We ran PET-MAD (a learned potential) on oxygen adsorbed on Y(0001) strained by -4.5% and found that its O chemisorption energy at 1/4 ML is -7.20 eV, its adsorption energy of oxygen on increasing the coverage from 1/4 to 1/2 ML is -7.04 eV, its differential Ead of O (θ from 1/2 to 1 ML) is -7.30 eV and its ν⊥(O) at 1/4 ML is 373 cm⁻¹. We ran BEEF-vdW (Quantum ESPRESSO) on O2 on clean Au(111) under +4% strain and found that its O2 dissociation activation energy Ea is 0.94 eV, its O2 dissociative chemisorption energy is -0.608 eV and its work function of the surface without the incoming O2 is 5.43 eV. We ran PET-MAD (a learned potential) on silicon diffusion from Si²⁺ via O to Si⁴⁺ in model A of the Si(111)/SiO2 interface (across-type hop 5, ∠Si–O–Si = 130°) and found that its E_f (relative to the atom in c-Si) is 3.01 eV and its energy difference for the hop (final minus initial) is 0.439 eV. When P for Ge in the film (site 3, with 1 Ti and 3 Ge as neighbours) at a contact of amorphous Ti0.50(Si,Ge)0.50 on Si0.5Ge0.5, sample 11 is calculated with r²SCAN (VASP, relaxed), the energy of segregation from the bulk is -1.12 eV, the ΔSBH for electrons is -0.0115 eV and the extra volume due to the impurity atom is 0.509 Å^3. When oxygen on Cu(111) at +3% strain is calculated with PET-MAD (a learned potential), the O chemisorption energy at 1/4 ML is -2.85 eV, the adsorption energy of oxygen on increasing the coverage from 1/4 to 1/2 ML is -1.62 eV, the differential Ead of O (θ from 1/2 to 1 ML) is 0.105 eV and the ν⊥(O) at 1/4 ML is 439 cm⁻¹. We ran r²SCAN (our DFT code, free layers: 2, layers: 4) on O/V(1 ML)/W(110) (ε = +1%) and found that its O chemisorption energy at 1/4 ML is -5.69 eV and its ΔWF at 1/4 ML coverage is -0.11 eV. We ran HSE06 on nitrogen diffusion via the Si⁰–Si²⁺–O pathway at the -1.2% strained SiO2/Si(001) interface (model B, entry 35, d(Si–Si) = 2.42 Å, ∠Si–O–Si = 145°) and found that its energy difference for the hop (final minus initial) is 4.23 eV and its migration energy is 4.56 eV. We ran a tunnelling model on r²SCAN (VASP, relaxed) on indium replacing silicon at site 4 (surrounded by 2 Hf and 4 Si) in atomic plane 2 of sample 3 of an amorphous Hf0.50Si0.50 contact on silicon and found that its log₁₀ of the contact resistance-area product in Ω·cm² is -8.72. When C hopping along Sn(for Si⁰)-Si³⁺-NH(for O) at a Si(001)/SiO2 interface, model A (entry 1: Si-Si 2.39 Å, Si-O-Si 118°) is calculated with PET-MAD (a learned potential), the energy difference for the hop (final minus initial) is 1.88 eV and the migration energy is 2.29 eV. We ran r2SCAN on the S-doped Ru (11-23) GB (interstitial site 2) and found that its segregation energy per defect is -2.34 eV, its EGB is 0.51 J/m2, its GB excess volume is 0.610 angstrom and its resistance-area product is 0.7113 fΩ m². When O2 on Ru(0001), with oxygen at 1/4 ML is calculated with BEEF-vdW (Quantum ESPRESSO), the O2 dissociation activation energy Ea is 0.00 eV, the O2 dissociative chemisorption energy is -4.00 eV and the work function of the surface without the incoming O2 is 5.40 eV. When oxygen on a monolayer of Al on Re on Al(111) at -4.9% strain is calculated with PET-MAD (a learned potential), the O chemisorption energy at 1/4 ML is -5.48 eV, the adsorption energy of oxygen on increasing the coverage from 1/4 to 1/2 ML is -5.19 eV, the differential Ead of O (θ from 1/2 to 1 ML) is -6.03 eV and the ν⊥(O) at 1/4 ML is 431 cm⁻¹. When a Σ5(310) grain boundary in Rh (structure 2) is calculated with LDA (SIESTA, unrelaxed, basis: double-ζ polarised), the resistance-area product is 0.4549 fΩ m². We ran r²SCAN (VASP, relaxed) on B for Si in plane 4 (site 1, with 4 Si as neighbours) at a contact of amorphous Ti0.50Si0.50 on Si, sample 14 and found that its energy of segregation from the bulk is -0.732 eV, its ΔSBH for electrons is 0.630 eV and its extra volume due to the impurity atom is -4.80 Å^3. We ran PET-MAD (a learned potential) on O hopping along O-Si⁴⁺-O at a Si(110)/SiO2 interface, model G (around 33: Si-O-Si 147° and 150°) at -0.1% strain and found that its energy difference for the hop (final minus initial) is 0.320 eV and its migration energy is 0.669 eV. When the C-doped Ru (11-21) GB (interstitial site 1) is calculated with LDA (CP2K, unrelaxed, minimal basis), the resistance-area product is 0.3858 fΩ m². We ran PET-MAD (a learned potential) on Ge migrating via a Si⁴⁺-N-Si⁴⁺ linkage, with N on the O site, in model G of the amorphous SiO2 network (across linkage 21, Si-O-Si 130°) and found that its E_f (relative to the atom in c-Si) is 1.63 eV and its migration energy is 0.354 eV. When Ge migrating along the Si⁴⁺-O-Si⁴⁺ bridge in amorphous SiO2 (model G, site 21, Si-O-Si bond angle 130°) is calculated with HSE06, the E_f (relative to the atom in c-Si) is 3.17 eV, the energy difference for the hop (final minus initial) is -0.304 eV and the migration energy is 1.36 eV. When the Cu Σ17(223) GB with V_Cu (vacancy at the loose site) + S_Cu (tight site) is calculated with PET-MAD (a learned potential), the segregation energy per defect is -0.508 eV and the GB excess volume is 0.877 angstrom. We ran PET-MAD (a learned potential) on Si hopping along Si¹⁺-Sn(for Si²⁺)-O at a Si(110)/SiO2 interface, model D (entry 71: Si-Si 2.49 Å, Si-O-Si 163°) at +2.0% strain and found that its E_f (relative to the atom in c-Si) is 3.22 eV and its energy difference for the hop (final minus initial) is -2.12 eV. When O/Os(1 ML)/Au/Pt(111) (ε = +8.3%) is calculated with the mean of r²SCAN and BEEF-vdW, the O chemisorption energy at 1/4 ML is -3.54 eV, the adsorption energy of oxygen on increasing the coverage from 1/4 to 1/2 ML is -3.79 eV, the differential Ead of O (θ from 1/2 to 1 ML) is -2.25 eV, the ν⊥(O) at 1/4 ML is 411 cm⁻¹ and the layer inversion energy for the two outermost layers under adsorbed oxygen is 0.43 eV atom⁻¹. When silicon contacted by amorphous Ti0.50Si0.50 (sample 5) with In in place of Si at site 2 of plane 3 (4 neighboring Si atoms) is calculated with r²SCAN (VASP, relaxed, spin orbit: False), the energy of segregation from the bulk is -1.15 eV, the ΔSBH for electrons is 0.267 eV and the extra volume due to the impurity atom is 6.62 Å^3. When a-Ti0.33Si0.67/Si contact sample 3 with interstitial Sn in the film (site 2, neighbors: 2 Ti, 6 Si) is calculated with a tunnelling model on r²SCAN (VASP, relaxed), the log₁₀ of the contact resistance-area product in Ω·cm² is -9.18. When HF2Si–OH is calculated with OrbMol (a learned potential, on PBE0 structures), the Si-O bond energy is 5.895 eV and the reaction energy ΔEr with CF• is -2.108 eV. We ran r²SCAN (our DFT code, on a learned potential's structure, coarse mesh) on a Σ3(111) grain boundary in Mo with O in hole 1 and S in hole 3 and its roomy atom taken out and found that its segregation energy per defect is -2.44 eV and its EGB is -1.65 J/m2. When O2 on O(3/4 ML)/Os(1 ML)/Zn(0001) is calculated with BEEF-vdW (Quantum ESPRESSO), the O2 dissociation activation energy Ea is 1 eV and the O2 dissociative chemisorption energy is -2.01 eV. When silicon contacted by amorphous Hf0.50Si0.50 (sample 4) with Sn in place of Si at site 1 of plane 4 (4 neighboring Si atoms) is calculated with HSE06 + spin-orbit coupling, the energy of segregation from the bulk is 0.221 eV and the ΔSBH for electrons is -0.000372 eV. When a (11-23) grain boundary in Ru with F in hole 1 is calculated with LDA (SIESTA, on a learned potential's structure, single-ζ), the resistance-area product is 0.6523 fΩ m². When silicon contacted by amorphous Hf0.50Si0.50 (sample 1) with B in place of Si at site 2 of plane 2 (4 neighboring Si atoms) is calculated with HSE06 + spin-orbit coupling, the energy of segregation from the bulk is -0.876 eV and the ΔSBH for electrons is 0.421 eV. When P_Si at the a-Ni0.50(Si,Ge)0.50/Si0.5Ge0.5 contact (sample 3, plane 1, site 3, neighbors: 3 Ni, 2 Ge, 1 Si) is calculated with r²SCAN (VASP, relaxed), the energy of segregation from the bulk is -1.03 eV, the ΔSBH for electrons is -0.0492 eV and the extra volume due to the impurity atom is -2.61 Å^3. When H3Si–SiH3 bond insertion by Al(CH3) is calculated with ωB97M-V (PySCF), the insertion TS energy relative to isolated reactants is 89.86 kJ/mol, the ΔE of reaction is -100.18 kJ/mol and the S–T splitting of the inserting fragment is 222.65 kJ/mol. We ran LDA (VASP, on a learned potential's structure) on a Σ5(310) grain boundary in Mo with C in hole 1 and C for its tight atom and found that its segregation energy per defect is -1.79 eV and its EGB is -1.97 J/m2.